DFT results

When orthorhombic Ca3ZnO4 [Cmmm] is calculated with DFT-r2SCAN, the B/G ratio is 2.18, the longitudinal elastic wave velocity (vl) is 7.09 km/s, the transverse elastic wave velocity vt is 3.79 km/s, the average speed of sound is 4.23 km/s, the TD is 540 K and the lower limit of lattice thermal conductivity is 1.5 W/m-K.
When monoclinic Y2Mo2Si2C [C2/m] is calculated with DFT-r2SCAN (remark: metallic, and in good metals electrons carry most of the heat), the B/G ratio is 1.87, the longitudinal elastic wave velocity (vl) is 6.49 km/s, the transverse elastic wave velocity vt is 3.62 km/s, the average speed of sound is 4.03 km/s, the TD is 462 K and the lower limit of lattice thermal conductivity is 1.1 W/m-K.
We ran DFT-r2SCAN on tetragonal Ag5ScF8 [I-4] and found that its B/G ratio is 10.9, its longitudinal elastic wave velocity (vl) is 3.69 km/s, its transverse elastic wave velocity vt is 1.06 km/s, its average speed of sound is 1.20 km/s, its TD is 153 K and its lower limit of lattice thermal conductivity is 0.59 W/m-K.
When rhombohedral C12H28Br12Cu6N4Pb [R-3] is calculated with r2SCAN+rVV10, the B/G ratio is 2.85, the longitudinal elastic wave velocity (vl) is 3.05 km/s, the transverse elastic wave velocity vt is 1.49 km/s, the average speed of sound is 1.68 km/s, the TD is 213 K and the lower limit of lattice thermal conductivity is 0.61 W/m-K.
We ran DFT-r2SCAN on MgZrP2 [R-3m] (remark: metallic, and in good metals electrons carry most of the heat) and found that its B/G ratio is 1.73, its longitudinal elastic wave velocity (vl) is 6.56 km/s, its transverse elastic wave velocity vt is 3.75 km/s, its average speed of sound is 4.17 km/s, its TD is 464 K and its lower limit of lattice thermal conductivity is 1.1 W/m-K.
When Ba8Pd2Pt [C2/m] is calculated with DFT-r2SCAN (remark: metallic, and in good metals electrons carry most of the heat), the B/G ratio is 2.66, the longitudinal elastic wave velocity (vl) is 2.22 km/s, the transverse elastic wave velocity vt is 1.11 km/s, the average speed of sound is 1.25 km/s, the TD is 103 K and the lower limit of lattice thermal conductivity is 0.19 W/m-K.
When orthorhombic Y2NiPt [Pmc2_1] is calculated with DFT-r2SCAN (remark: metallic, and in good metals electrons carry most of the heat), the B/G ratio is 3.58, the longitudinal elastic wave velocity (vl) is 3.94 km/s, the transverse elastic wave velocity vt is 1.78 km/s, the average speed of sound is 2.01 km/s, the TD is 216 K and the lower limit of lattice thermal conductivity is 0.55 W/m-K.
When cubic HfNiIrGa [F-43m] is calculated with DFT-r2SCAN (remark: metallic, and in good metals electrons carry most of the heat), the B/G ratio is 4.18, the longitudinal elastic wave velocity (vl) is 4.37 km/s, the transverse elastic wave velocity vt is 1.86 km/s, the average speed of sound is 2.10 km/s, the TD is 254 K and the lower limit of lattice thermal conductivity is 0.74 W/m-K.
We ran DFT-r2SCAN on orthorhombic NbRuRhPd [Pmmm] (remark: metallic, and in good metals electrons carry most of the heat) and found that its B/G ratio is 1.86, its longitudinal elastic wave velocity (vl) is 6.27 km/s, its transverse elastic wave velocity vt is 3.50 km/s, its average speed of sound is 3.90 km/s, its TD is 474 K and its lower limit of lattice thermal conductivity is 1.2 W/m-K.
When Ba4BiS2 [Cmcm] is calculated with r2SCAN+rVV10, the B/G ratio is 1.90, the longitudinal elastic wave velocity (vl) is 3.33 km/s, the transverse elastic wave velocity vt is 1.85 km/s, the average speed of sound is 2.06 km/s, the TD is 181 K and the lower limit of lattice thermal conductivity is 0.34 W/m-K.
We ran DFT-r2SCAN on tetragonal Sr2AgZn3Ge4 [P-4m2] (remark: metallic, and in good metals electrons carry most of the heat) and found that its B/G ratio is 1.98, its longitudinal elastic wave velocity (vl) is 4.19 km/s, its transverse elastic wave velocity vt is 2.31 km/s, its average speed of sound is 2.57 km/s, its TD is 279 K and its lower limit of lattice thermal conductivity is 0.65 W/m-K.
We ran DFT-r2SCAN on orthorhombic Mg2NiGa3 [Cmcm] (remark: metallic, and in good metals electrons carry most of the heat) and found that its B/G ratio is 2.36, its longitudinal elastic wave velocity (vl) is 4.94 km/s, its transverse elastic wave velocity vt is 2.57 km/s, its average speed of sound is 2.88 km/s, its TD is 341 K and its lower limit of lattice thermal conductivity is 0.89 W/m-K.
We ran DFT-r2SCAN on orthorhombic Ni3Cu2Ga [Cmmm] (remark: metallic, and in good metals electrons carry most of the heat) and found that its B/G ratio is 2.93, its longitudinal elastic wave velocity (vl) is 5.48 km/s, its transverse elastic wave velocity vt is 2.66 km/s, its average speed of sound is 2.98 km/s, its TD is 397 K and its lower limit of lattice thermal conductivity is 1.2 W/m-K.
When rhombohedral RbK2Ag3Bi2 [R-3m] is calculated with r2SCAN+rVV10, the B/G ratio is 1.80, the longitudinal elastic wave velocity (vl) is 2.55 km/s, the transverse elastic wave velocity vt is 1.44 km/s, the average speed of sound is 1.60 km/s, the TD is 151 K and the lower limit of lattice thermal conductivity is 0.30 W/m-K.
When monoclinic V5Se2S6 [C2/m] is calculated with DFT-r2SCAN, the B/G ratio is 1.47, the longitudinal elastic wave velocity (vl) is 5.65 km/s, the transverse elastic wave velocity vt is 3.38 km/s, the average speed of sound is 3.74 km/s, the TD is 423 K and the lower limit of lattice thermal conductivity is 1.0 W/m-K.
We ran DFT-r2SCAN on Ag3In2Sn2 [C2/m] (remark: metallic, and in good metals electrons carry most of the heat) and found that its B/G ratio is 5.75, its longitudinal elastic wave velocity (vl) is 2.97 km/s, its transverse elastic wave velocity vt is 1.12 km/s, its average speed of sound is 1.27 km/s, its TD is 132 K and its lower limit of lattice thermal conductivity is 0.36 W/m-K.